Calculated properties

* Na3Y(CO3)3 [Ama2]: r2SCAN (remark: without LO-TO splitting) highest Γ-point phonon frequency 1587 cm⁻¹
* skutterudite Sn3Ir2Se3 [R-3]: r2SCAN (remark: without LO-TO splitting) highest Γ-point phonon frequency 247 cm⁻¹
* TlMo2O2Cl7 [Pmmn]: r2SCAN+U+rVV10 (remark: without LO-TO splitting) highest Γ-point phonon frequency 1036 cm⁻¹
* YFeF5 [C2/c]: r2SCAN+U (remark: without LO-TO splitting) highest Γ-point phonon frequency 542 cm⁻¹
* Rb2KH3 [Immm]: r2SCAN+rVV10 (remark: without LO-TO splitting) highest Γ-point phonon frequency 679 cm⁻¹
* pyrochlore Mn2Sc2O7: r2SCAN+U (remark: without LO-TO splitting) highest Γ-point phonon frequency 783 cm⁻¹
* C8H6Br2Cl2CuN4 [P21/c]: r2SCAN+rVV10 (remark: without LO-TO splitting) highest Γ-point phonon frequency 3207 cm⁻¹
* HfTiSe4 [P2/m]: r2SCAN+rVV10 (remark: has imaginary modes; without LO-TO splitting) highest Γ-point phonon frequency 275 cm⁻¹
* Ba2Sr2As2O [I4/mmm]: r2SCAN+rVV10 (remark: without LO-TO splitting) highest Γ-point phonon frequency 328 cm⁻¹
* LaNiF5 [C2/c]: r2SCAN+U (remark: without LO-TO splitting) highest Γ-point phonon frequency 524 cm⁻¹
* Sr3In11 [Immm]: r2SCAN (remark: without LO-TO splitting) highest Γ-point phonon frequency 157 cm⁻¹
* NaSr4B3N6 [Im-3m]: r2SCAN (remark: without LO-TO splitting) highest Γ-point phonon frequency 1714 cm⁻¹
* LiTaO3 [Cmcm]: r2SCAN (remark: has imaginary modes; without LO-TO splitting) highest Γ-point phonon frequency 940 cm⁻¹
* HgZnS2 [Pna21]: r2SCAN (remark: without LO-TO splitting) highest Γ-point phonon frequency 323 cm⁻¹
* sanguite (KCuCl3): r2SCAN+rVV10 (remark: without LO-TO splitting) highest Γ-point phonon frequency 339 cm⁻¹
* Rb2NaTmCl6 [Fm-3m]: r2SCAN+rVV10 (remark: has imaginary modes; without LO-TO splitting) highest Γ-point phonon frequency 312 cm⁻¹
* Sr6Sc2Al4O15 [C2]: r2SCAN (remark: without LO-TO splitting) highest Γ-point phonon frequency 945 cm⁻¹
* Lu5Y3O12 [I212121]: r2SCAN (remark: without LO-TO splitting) highest Γ-point phonon frequency 605 cm⁻¹
* Ag2(O2)F3 [P-1]: r2SCAN (remark: has imaginary modes; without LO-TO splitting) highest Γ-point phonon frequency 1436 cm⁻¹
* Y4Ti3SnO14 [R-3m]: r2SCAN (remark: has imaginary modes; without LO-TO splitting) highest Γ-point phonon frequency 784 cm⁻¹
* BaZn2Ti2O7 [Imm2]: r2SCAN (remark: without LO-TO splitting) highest Γ-point phonon frequency 739 cm⁻¹
* CuInZrSe3 [Cmcm]: r2SCAN (remark: without LO-TO splitting) highest Γ-point phonon frequency 227 cm⁻¹
* GaAlBi2 [R3m]: r2SCAN+rVV10 (remark: without LO-TO splitting) highest Γ-point phonon frequency 293 cm⁻¹
* perovskite-type NdRh3B: r2SCAN (remark: without LO-TO splitting) highest Γ-point phonon frequency 469 cm⁻¹